Within r²SCAN molecular dynamics, the recoil ejection of O from the surface of clean m-HfO2(-111) (T = 0 K, cell area A = 1.31 nm², outward recoil ⊥ surface, outermost O bound to 2 substrate Hf atoms) (remark: not checked against measurements) is found to have a critical recoil energy of 10.7 eV and a threshold recoil energy normalized to the frozen-atom removal energy of 1.09. The recoil ejection of SiH2 from the surface of pristine Si(100) in the p(2×2) buckled-dimer reconstruction after an uptake of 10.2 H atoms nm⁻² (outward momentum normal to the surface imparted to the entire SiH2 moiety, attached via 2 Si–Si bonds with its Si lying 1.27 Å beneath the topmost atom, 1.18 nm² simulation cell, 0 K) was studied in r²SCAN molecular dynamics (remark: this method missed its lab check on differences between elements' cohesive energies; the threshold for a recoil of one of its atoms alone could be quite different), where its critical recoil energy equals 6.41 eV and its threshold recoil energy normalized to the frozen-atom removal energy equals 1.25. Within r²SCAN molecular dynamics, the recoil ejection of Cu from the surface of clean Cu(110) surface (kick along the outward normal to the Cu atom, which has 11 Cu-Cu bonds to the surface and lies 1.14 Å below the highest atom, 0.72 nm² cell at 0 K) (remark: this method missed its lab check on differences between elements' cohesive energies; may be off, as the trajectory didn't conserve energy well; it probably has to squeeze past another atom) is found to have a critical recoil energy of 5.77 eV and a threshold recoil energy normalized to the frozen-atom removal energy of 1.16. Within r²SCAN molecular dynamics, the recoil ejection of NH from the surface of β-Si3N4(0001) with 6.0 Si-H and 6.0 NH per nm² (entire NH fragment knocked perpendicularly away from the surface, initially held by 2 N–Si bonds with its N atom 1.22 Å lower than the highest atom, lateral cell area 1.50 nm², 0 K) (remark: not checked against measurements; the threshold for a recoil of one of its atoms alone could be quite different) is found to have a critical recoil energy of 10.9 eV and a threshold recoil energy normalized to the frozen-atom removal energy of 1.48.